DFT results

With r2SCAN, we obtain for Cs4BaI5 (R-3m) a net transport spin polarization along the majority-spin direction of 0.00 %, a smallest unscreened plasma frequency for any polarisation direction of 0.13 eV, a maximum directional plasma frequency ω_p,max of 1.88 eV, a ρ_0λ of 85.3 10⁻¹⁶ Ω m², a ρλ figure of merit along the optimum axis of 57.1 10⁻¹⁶ Ω m² and an rms Fermi velocity of 4.03 10⁵ m/s. With r2SCAN+rVV10, we obtain for Cs3KHg2F9 (P-3m1) a net transport spin polarization along the majority-spin direction of -100 %, an rms Fermi velocity of 1.12 10⁵ m/s, a smallest unscreened plasma frequency for any polarisation direction of 0.34 eV, a ρ_0λ of 198.1 10⁻¹⁶ Ω m², a ρλ figure of merit along the optimum axis of 162.5 10⁻¹⁶ Ω m² and a product of bulk resistivity and mean free path along the least favourable axis of 352.1 10⁻¹⁶ Ω m². Calculations on trinickel nitride (P6_322) with r2SCAN yield a net transport spin polarization along the majority-spin direction of 0.00 %, a smallest unscreened plasma frequency for any polarisation direction of 2.56 eV, a maximum directional plasma frequency ω_p,max of 3.81 eV, a ρ_0λ of 14.7 10⁻¹⁶ Ω m², a ρλ figure of merit along the optimum axis of 9.6 10⁻¹⁶ Ω m² and a product of bulk resistivity and mean free path along the least favourable axis of 20.0 10⁻¹⁶ Ω m². Calculations on LiSrGe2 (Pnma) with r2SCAN yield a net transport spin polarization along the majority-spin direction of 0.00 %, a smallest unscreened plasma frequency for any polarisation direction of 1.38 eV, a maximum directional plasma frequency ω_p,max of 4.01 eV, a ρ_0λ of 31.8 10⁻¹⁶ Ω m², a ρλ figure of merit along the optimum axis of 21.6 10⁻¹⁶ Ω m² and a product of bulk resistivity and mean free path along the least favourable axis of 113.4 10⁻¹⁶ Ω m². Calculations on Li2CdGe (Fm-3m) with r2SCAN+rVV10 yield a net transport spin polarization along the majority-spin direction of 0.00 %, an rms Fermi velocity of 9.17 10⁵ m/s, a smallest unscreened plasma frequency for any polarisation direction of 6.51 eV, a ρ_0λ of 11.5 10⁻¹⁶ Ω m², a ρλ figure of merit along the optimum axis of 11.5 10⁻¹⁶ Ω m² and a product of bulk resistivity and mean free path along the least favourable axis of 11.5 10⁻¹⁶ Ω m². Calculations on CaHf3N4 (P6_3/mmc) with r2SCAN yield a net transport spin polarization along the majority-spin direction of 0.00 %, a smallest unscreened plasma frequency for any polarisation direction of 3.77 eV, a maximum directional plasma frequency ω_p,max of 5.02 eV, a ρ_0λ of 16.7 10⁻¹⁶ Ω m², a ρλ figure of merit along the optimum axis of 14.3 10⁻¹⁶ Ω m² and a product of bulk resistivity and mean free path along the least favourable axis of 25.5 10⁻¹⁶ Ω m². Calculations on Ho2Ni2Sn (P4/mbm) with r2SCAN yield a net transport spin polarization along the majority-spin direction of 0.00 %, a smallest unscreened plasma frequency for any polarisation direction of 3.33 eV, a maximum directional plasma frequency ω_p,max of 5.30 eV, a ρ_0λ of 15.1 10⁻¹⁶ Ω m², a ρλ figure of merit along the optimum axis of 10.1 10⁻¹⁶ Ω m² and a product of bulk resistivity and mean free path along the least favourable axis of 20.2 10⁻¹⁶ Ω m². With r2SCAN, we obtain for SrMg5Al2 (Immm) a net transport spin polarization along the majority-spin direction of 0.00 %, a smallest unscreened plasma frequency for any polarisation direction of 4.49 eV, a maximum directional plasma frequency ω_p,max of 4.57 eV, a ρ_0λ of 18.3 10⁻¹⁶ Ω m², a ρλ figure of merit along the optimum axis of 18.1 10⁻¹⁶ Ω m² and a product of bulk resistivity and mean free path along the least favourable axis of 18.7 10⁻¹⁶ Ω m². Calculations on Pd5Te (C2/m) with r2SCAN+rVV10 yield a net transport spin polarization along the majority-spin direction of 0.00 %, an rms Fermi velocity of 3.90 10⁵ m/s, a smallest unscreened plasma frequency for any polarisation direction of 3.94 eV, a ρ_0λ of 11.8 10⁻¹⁶ Ω m², a ρλ figure of merit along the optimum axis of 10.9 10⁻¹⁶ Ω m² and a product of bulk resistivity and mean free path along the least favourable axis of 13.5 10⁻¹⁶ Ω m². With r2SCAN, we obtain for Mg2B (P-3m1) a net transport spin polarization along the majority-spin direction of 0.00 %, a smallest unscreened plasma frequency for any polarisation direction of 5.27 eV, a maximum directional plasma frequency ω_p,max of 6.26 eV, a ρ_0λ of 13.1 10⁻¹⁶ Ω m², a ρλ figure of merit along the optimum axis of 12.1 10⁻¹⁶ Ω m² and a product of bulk resistivity and mean free path along the least favourable axis of 15.8 10⁻¹⁶ Ω m². With r2SCAN+rVV10, we obtain for Zr2RhCu (Fm-3m) a net transport spin polarization along the majority-spin direction of 0.00 %, an rms Fermi velocity of 4.45 10⁵ m/s, a smallest unscreened plasma frequency for any polarisation direction of 5.02 eV, a ρ_0λ of 9.0 10⁻¹⁶ Ω m², a ρλ figure of merit along the optimum axis of 9.0 10⁻¹⁶ Ω m² and a product of bulk resistivity and mean free path along the least favourable axis of 9.0 10⁻¹⁶ Ω m². Calculations on Sc2AlB2 (P-6m2) with r2SCAN yield a net transport spin polarization along the majority-spin direction of 0.00 %, a smallest unscreened plasma frequency for any polarisation direction of 3.62 eV, a maximum directional plasma frequency ω_p,max of 6.05 eV, a ρ_0λ of 9.3 10⁻¹⁶ Ω m², a ρλ figure of merit along the optimum axis of 7.4 10⁻¹⁶ Ω m² and a product of bulk resistivity and mean free path along the least favourable axis of 18.8 10⁻¹⁶ Ω m². Calculations on silver tin diselenide (R-3m) with r2SCAN+rVV10 yield a net transport spin polarization along the majority-spin direction of 0.00 %, an rms Fermi velocity of 9.48 10⁵ m/s, a smallest unscreened plasma frequency for any polarisation direction of 4.57 eV, a ρ_0λ of 19.6 10⁻¹⁶ Ω m², a ρλ figure of merit along the optimum axis of 18.5 10⁻¹⁶ Ω m² and a product of bulk resistivity and mean free path along the least favourable axis of 22.3 10⁻¹⁶ Ω m². Calculations on ZrTi2N (P63/mmc) with r2SCAN yield a net transport spin polarization along the majority-spin direction of 0.00 %, a smallest unscreened plasma frequency for any polarisation direction of 2.17 eV, a maximum directional plasma frequency ω_p,max of 3.90 eV, a ρ_0λ of 11.4 10⁻¹⁶ Ω m², a ρλ figure of merit along the optimum axis of 9.2 10⁻¹⁶ Ω m² and a product of bulk resistivity and mean free path along the least favourable axis of 22.8 10⁻¹⁶ Ω m². Calculations on Mg5SbI4 (I4/m) with r2SCAN+rVV10 yield a net transport spin polarization along the majority-spin direction of 0.00 %, an rms Fermi velocity of 6.78 10⁵ m/s, a smallest unscreened plasma frequency for any polarisation direction of 3.48 eV, a ρ_0λ of 21.6 10⁻¹⁶ Ω m², a ρλ figure of merit along the optimum axis of 15.3 10⁻¹⁶ Ω m² and a product of bulk resistivity and mean free path along the least favourable axis of 27.1 10⁻¹⁶ Ω m². With r2SCAN, we obtain for Mo2IrB2 (Pnnm) a net transport spin polarization along the majority-spin direction of 0.00 %, a smallest unscreened plasma frequency for any polarisation direction of 2.80 eV, a maximum directional plasma frequency ω_p,max of 4.10 eV, a ρ_0λ of 15.1 10⁻¹⁶ Ω m², a ρλ figure of merit along the optimum axis of 11.5 10⁻¹⁶ Ω m² and a product of bulk resistivity and mean free path along the least favourable axis of 18.9 10⁻¹⁶ Ω m². Calculations on ScIn2Se4 (R-3m) with r2SCAN+rVV10 yield a net transport spin polarization along the majority-spin direction of 0.00 %, an rms Fermi velocity of 3.30 10⁵ m/s, a smallest unscreened plasma frequency for any polarisation direction of 2.34 eV, a ρ_0λ of 31.0 10⁻¹⁶ Ω m², a ρλ figure of merit along the optimum axis of 29.1 10⁻¹⁶ Ω m² and a product of bulk resistivity and mean free path along the least favourable axis of 35.3 10⁻¹⁶ Ω m². With r2SCAN, we obtain for SrPtCd4 (P-6m2) a net transport spin polarization along the majority-spin direction of 0.00 %, a smallest unscreened plasma frequency for any polarisation direction of 4.74 eV, a maximum directional plasma frequency ω_p,max of 6.61 eV, a ρ_0λ of 13.7 10⁻¹⁶ Ω m², a ρλ figure of merit along the optimum axis of 9.8 10⁻¹⁶ Ω m² and a product of bulk resistivity and mean free path along the least favourable axis of 17.1 10⁻¹⁶ Ω m². Calculations on KBaTa2O6 (Fm-3m) with r2SCAN yield a net transport spin polarization along the majority-spin direction of 0.00 %, a smallest unscreened plasma frequency for any polarisation direction of 3.97 eV, a maximum directional plasma frequency ω_p,max of 3.97 eV, a ρ_0λ of 20.9 10⁻¹⁶ Ω m², a ρλ figure of merit along the optimum axis of 20.9 10⁻¹⁶ Ω m² and a product of bulk resistivity and mean free path along the least favourable axis of 20.9 10⁻¹⁶ Ω m². With r2SCAN, we obtain for LiHfS2 (R3m) a net transport spin polarization along the majority-spin direction of 0.00 %, a smallest unscreened plasma frequency for any polarisation direction of 1.12 eV, a maximum directional plasma frequency ω_p,max of 5.18 eV, a ρ_0λ of 17.2 10⁻¹⁶ Ω m², a ρλ figure of merit along the optimum axis of 11.8 10⁻¹⁶ Ω m² and a product of bulk resistivity and mean free path along the least favourable axis of 215.4 10⁻¹⁶ Ω m². Calculations on Li2HgBi (I4/mmm) with r2SCAN+rVV10 yield a net transport spin polarization along the majority-spin direction of 0.00 %, an rms Fermi velocity of 12.88 10⁵ m/s, a smallest unscreened plasma frequency for any polarisation direction of 2.12 eV, a ρ_0λ of 18.0 10⁻¹⁶ Ω m², a ρλ figure of merit along the optimum axis of 12.6 10⁻¹⁶ Ω m² and a product of bulk resistivity and mean free path along the least favourable axis of 129.4 10⁻¹⁶ Ω m². With r2SCAN, we obtain for AuGe2 (Pnnm) a net transport spin polarization along the majority-spin direction of 0.00 %, a smallest unscreened plasma frequency for any polarisation direction of 3.82 eV, a maximum directional plasma frequency ω_p,max of 6.72 eV, a ρ_0λ of 15.6 10⁻¹⁶ Ω m², a ρλ figure of merit along the optimum axis of 11.1 10⁻¹⁶ Ω m² and a product of bulk resistivity and mean free path along the least favourable axis of 34.7 10⁻¹⁶ Ω m². With r2SCAN, we obtain for mercury monoxide (Pm-3m) a net transport spin polarization along the majority-spin direction of 0.00 %, a smallest unscreened plasma frequency for any polarisation direction of 2.14 eV, a maximum directional plasma frequency ω_p,max of 2.14 eV, a ρ_0λ of 48.4 10⁻¹⁶ Ω m², a ρλ figure of merit along the optimum axis of 48.4 10⁻¹⁶ Ω m² and a product of bulk resistivity and mean free path along the least favourable axis of 48.4 10⁻¹⁶ Ω m². Calculations on NaSn4S8 (F-43m) with r2SCAN+rVV10 yield a net transport spin polarization along the majority-spin direction of 0.00 %, an rms Fermi velocity of 4.81 10⁵ m/s, a smallest unscreened plasma frequency for any polarisation direction of 2.53 eV, a ρ_0λ of 37.1 10⁻¹⁶ Ω m², a ρλ figure of merit along the optimum axis of 37.1 10⁻¹⁶ Ω m² and a product of bulk resistivity and mean free path along the least favourable axis of 37.1 10⁻¹⁶ Ω m².